BaNd2ZnS5 in I4/mcm, no. 140 / DFT (r2SCAN) / heat of formation -2.10 eV per atom
Ti3SnO8 in Cmmm / PBE0 / heat of formation -2.80 eV per atom
Ta2CoSi2 in C2/m, no. 12 / r2SCAN+rVV10 / heat of formation -0.61 eV per atom
Ca2In2O5 in Pnma, no. 62 / hybrid DFT (HSE06) / heat of formation -2.20 eV per atom
Ti5Sn3 in P63/mcm, no. 193 / r2SCAN+rVV10 / heat of formation -0.42 eV per atom
Hf2Mn3Ir in P63/mmc, no. 194 / DFT (r2SCAN) / heat of formation -0.47 eV per atom
Na2CrF4 in P21/c / hybrid DFT (HSE06) / heat of formation -2.83 eV per atom
Nb2AuAl3 in P63/mmc, no. 194 / DFT (r2SCAN) / heat of formation -0.52 eV per atom
Si2Se in Ama2, no. 40 / DFT (r2SCAN) / heat of formation -0.06 eV per atom
κ-Zr9Mo4O3 / hybrid DFT (HSE06) / heat of formation -1.13 eV per atom
Sn2S3 in P-3m1, no. 164 / optB86b-vdW / heat of formation -0.43 eV per atom [observed: Sn2S3 (Pnma): formation enthalpy = -63 kcal/mol (298 K)]
olivine-type Mg2SiS4 / r2SCAN+rVV10 / heat of formation -1.34 eV per atom